crystal & symmetry & case & functional & remark & result \\
\hline
MnSnSe4 & P2/m & at 600 K & r2SCAN+rVV10 & metallic, and in good metals electrons carry most of the heat; the lattice part leaves out scattering by electrons, so may be too high & phononic part of the thermal conductivity for heat flow along the crystallographic a axis 5.6 W m⁻¹ K⁻¹; κ$_{L}$,b 6.2 W m⁻¹ K⁻¹; c-axis lattice thermal conductivity 1.2 W m⁻¹ K⁻¹ \\
V$_{9}$S$_{8}$ & P1 & at 300 kelvin & r²SCAN & - & median mean free path Λ of thermal energy carriers 63 nm; thermal-conductivity-weighted median phonon group velocity 3.3 km/s; κ-weighted median phonon relaxation time 17 ps \\
Tl$_{3}$SbS$_{4}$ & P$\bar{1}$ & - & r2SCAN + spin-orbit coupling & - & undoped Seebeck coefficient along the best-conducting direction at 900 K -343 uV/K; zero-doping Seebeck coefficient at 900 K in the second most conductive principal direction -620 uV/K; intrinsic Seebeck coefficient along the least conductive principal axis at 900 K -87 uV/K \\
rock salt BaTe & Fm$\bar{3}$m & at 300 kelvin & r2SCAN+rVV10 & - & κ$_{L}$ 9.8 W m⁻¹ K⁻¹; isotopically pure κ$_{ph}$ 10 W m⁻¹ K⁻¹; lattice thermal conductivity at a grain size of 100 nm 6.6 W m⁻¹ K⁻¹; lattice contribution to the thermal diffusivity 10 mm²/s; C$_{V}$ 0.95 MJ/(m³ K); heat-capacity-weighted anharmonic linewidth (% of frequency) 0.86 \\
full-Heusler YPd$_{2}$Bi & - & - & HSE06 + spin-orbit coupling & - & undoped Seebeck coefficient at 300 K 6 uV/K; undoped Seebeck coefficient at 600 K 10 uV/K; undoped Seebeck coefficient at 900 K 12 uV/K \\
AgAuGa$_{2}$O$_{4}$ & P$\bar{6}$m2 & at 600 kelvin & r²SCAN & - & 50% thermal conductivity accumulation frequency 84 1/cm; 90% thermal conductivity accumulation frequency 251 1/cm \\
Mo$_{3}$Ir & Pm$\bar{3}$n & - & r²SCAN & has imaginary modes; without LO-TO splitting & maximum zone-center phonon frequency (no LO-TO splitting) 262 1/cm \\
MgCdSe$_{2}$ & Pmc2$_{1}$ & hole carriers & r2SCAN + spin-orbit coupling & - & thermoelectric power (TEP) at 900 K with doping of 1e+18 per cubic centimetre 716 uV/K; thermoelectric power (TEP) at 900 K with doping of 1e+19 per cubic centimetre 518 uV/K; thermoelectric power (TEP) at 900 K with doping of 1e+20 per cubic centimetre 322 uV/K; thermoelectric power (TEP) at 900 K with doping of 1e+21 per cubic centimetre 148 uV/K \\
PbNb$_{3}$S$_{6}$ & P6$_{3}$/mcm & - & r2SCAN + spin-orbit coupling & The undoped crystal's own electrons and holes change the coefficient by 10 μV/K or more up to 10²¹ per cm³ at 300 K, up to 10²¹ at 600 K and up to 10²¹ at 900 K, and the second set's often at heavier doping and lower temperature too. Those values hang on the overlap, and on giving electrons and holes the same relaxation time. r2SCAN can close a real gap. HSE06 gives these bands no gap & thermoelectric power of the undoped crystal parallel to the a axis at 300 K 14 uV/K; thermoelectric power of the undoped crystal parallel to the a axis at 600 K 29 uV/K; thermoelectric power of the undoped crystal parallel to the a axis at 900 K 40 uV/K; undoped c-axis Seebeck coefficient at 300 K 16 uV/K; undoped c-axis Seebeck coefficient at 600 K 33 uV/K; undoped c-axis Seebeck coefficient at 900 K 57 uV/K \\
Ba$_{2}$SrFe$_{2}$O$_{6}$ & I4/mmm & - & HSE06 & - & optical permittivity ε$_{opt}$ 4.38; refractive index 2.09; birefringence 0.174; sub-gap reflectivity R 0.125; optical polarizability 20.7 Å³ per formula unit \\
AgScHfS$_{4}$ & Imma & - & r2SCAN + spin-orbit coupling & The undoped crystal's own electrons and holes change the coefficient by 10 μV/K or more up to 10¹⁸ per cm³ at 900 K, and the second set's often at heavier doping and lower temperature too. Those values hang on the gap, and on giving electrons and holes the same relaxation time. r2SCAN usually makes a gap too narrow. HSE06 gives these bands a gap of 1.55 eV & undoped Seebeck coefficient at 600 K -124 uV/K; undoped Seebeck coefficient at 900 K -72 uV/K \\
AgInF$_{4}$ & P2$_{1}$/c & - & r²SCAN & - & optical permittivity ε$_{opt}$ 2.63; ε$_{ionic}$ 10.2; refractive index 1.62; birefringence 0.035; sub-gap reflectivity R 0.056; optical polarizability 7.39 Å³ per formula unit \\
Ba$_{2}$InTiS$_{5}$ & Cmc2$_{1}$ & at 300 kelvin & r2SCAN+rVV10 & - & frequency at 50% cumulative lattice thermal conductivity for 100 nm grains 47 1/cm; frequency at 90% cumulative lattice thermal conductivity for 100 nm grains 164 1/cm \\
Li$_{2}$PO$_{2}$N & Cmc2$_{1}$ & at 300 kelvin & r²SCAN & - & κ$_{L}$ 19 W m⁻¹ K⁻¹; isotopically pure κ$_{ph}$ 19 W m⁻¹ K⁻¹; lattice thermal conductivity at a grain size of 100 nm 11 W m⁻¹ K⁻¹; lattice contribution to the thermal diffusivity 6.9 mm²/s; C$_{V}$ 2.71 MJ/(m³ K); heat-capacity-weighted anharmonic linewidth (% of frequency) 1.0 \\
ullmannite-type BiIrSe & - & at 600 kelvin & r²SCAN & - & median mean free path Λ of thermal energy carriers 60 nm; thermal-conductivity-weighted median phonon group velocity 2.2 km/s; κ-weighted median phonon relaxation time 26 ps \\
MgHgS$_{2}$ & P$\bar{4}$m2 & - & r²SCAN & - & vibrational free energy at 50 K 35 meV/atom; vibrational free energy at 100 K 30 meV/atom; vibrational free energy at 200 K 9 meV/atom; vibrational free energy at 298 K -22 meV/atom; vibrational free energy at 600 K -159 meV/atom; vibrational free energy at 1000 K -400 meV/atom \\
CuZn$_{3}$InS$_{5}$ & P1 & - & r²SCAN & signs depend on the cell's orientation & piezoelectric coefficient e31 0.00 C/m²; piezoelectric coefficient e32 0.00 C/m²; piezoelectric coefficient e33 -0.01 C/m²; piezoelectric coefficient e34 0.00 C/m²; piezoelectric coefficient e35 -0.12 C/m²; piezoelectric coefficient e36 0.00 C/m² \\
SrSi$_{7}$P$_{10}$ & P1 & at 600 kelvin & r²SCAN & - & κ$_{L}$ 1.1 W m⁻¹ K⁻¹; isotopically pure κ$_{ph}$ 1.1 W m⁻¹ K⁻¹; lattice thermal conductivity at a grain size of 100 nm 1.0 W m⁻¹ K⁻¹; lattice contribution to the thermal diffusivity 0.57 mm²/s; C$_{V}$ 1.93 MJ/(m³ K); heat-capacity-weighted anharmonic linewidth (% of frequency) 3.5 \\
TbNi4Si & Cmmm & - & r²SCAN & - & ħω_p,a 3.9 eV; b-axis plasma energy 5.1 eV; plasma frequency ω$_{p}$ along c 4.3 eV \\
Sr$_{3}$Mo$_{2}$N$_{6}$ & Imm2 & - & r2SCAN + spin-orbit coupling & The undoped crystal's own electrons and holes change the coefficient by 10 μV/K or more up to 10¹⁸ per cm³ at 900 K, and the second set's often at heavier doping and lower temperature too. Those values hang on the gap, and on giving electrons and holes the same relaxation time. r2SCAN usually makes a gap too narrow. HSE06 gives these bands a gap of 2.00 eV & intrinsic carrier concentration at 900 K 4.9e+16 cm⁻³ \\
Bi$_{2}$SeS$_{2}$ & Immm & conduction-band electrons & HSE06 + spin-orbit coupling & - & thermoelectric power (TEP) at 900 K with doping of 1e+18 per cubic centimetre -93 uV/K; thermoelectric power (TEP) at 900 K with doping of 1e+19 per cubic centimetre -264 uV/K; thermoelectric power (TEP) at 900 K with doping of 1e+20 per cubic centimetre -192 uV/K; thermoelectric power (TEP) at 900 K with doping of 1e+21 per cubic centimetre -74 uV/K \\
Li2Ga2GeS6 & Fdd2 & holes & HSE06 + spin-orbit coupling & - & peak relaxation-time-normalized power factor at 300 K with S at least 100 μV K⁻¹ in absolute value 5.6 ×10¹⁰ W/(m K² s) \\
BiB$_{2}$O$_{4}$F & P3$_{2}$ & conduction-band electrons & r2SCAN + spin-orbit coupling & - & thermoelectric power (TEP) at 900 K with doping of 1e+18 per cubic centimetre -780 uV/K; thermoelectric power (TEP) at 900 K with doping of 1e+19 per cubic centimetre -581 uV/K; thermoelectric power (TEP) at 900 K with doping of 1e+20 per cubic centimetre -383 uV/K; thermoelectric power (TEP) at 900 K with doping of 1e+21 per cubic centimetre -185 uV/K \\
BaF4OTi & Pbcm, #57 & - & r²SCAN & - & wavenumber of the highest-lying longitudinal polar phonon 860 1/cm \\